Calculations on a neutral vacant oxygen site (4-fold site) in M'-type yttrium orthotantalate (vs. pure elements, 24 atoms/cell) with GGA-PBEsol yield an energy of formation of 6.06 eV.
Calculations on a neutral vacant fluorine site in frankdicksonite (barium difluoride) (24-atom cell, Ba-rich growth conditions) with SevenNet-l3i5+D3(BJ) (machine-learned potential) yield an energy of formation of -0.31 eV.
With PBEsol+D3, we obtain for a neutral vacant selenium site (site 5 of 5) in CdHgBe3Se5 (Imm2) (vs. pure elements, 50 atoms/cell) (remark: doubtful: it includes the strain energy of another functional's geometry) an energy of formation of 2.35 eV.
Calculations on a neutral vacant selenium site (site 4 of 5) in Hf3SSe5 (P3m1) (vs. pure elements, 36 atoms/cell) with PBE+D3(BJ) yield an energy of formation of 3.77 eV.
Calculations on a neutral vacant phosphorus site (site 3 of 3) in Ga4Al2N3P3 (P3m1) (vs. pure elements, 36 atoms/cell) with GGA-PBE yield an energy of formation of 1.65 eV.
With GGA-PBE, we obtain for a neutral Se-on-Te antisite (site 2 of 3) in a sheet of Sb4SeTe5 (20-atom cell, from the pure elements) an energy of formation of -0.18 eV.
Calculations on a neutral copper-on-aluminum antisite in Ag2CuAl2 (Immm) (vs. pure elements, 35 atoms/cell) with GGA-PBE (remark: doubtful) yield an energy of formation of 0.06 eV.
With PET-OMat-S (machine-learned potential), we obtain for a neutral vacant sulfur site (site 3 of 5) in Mg3Zn3S5Se (P3m1) (vs. pure elements, 36 atoms/cell) an energy of formation of 4.20 eV.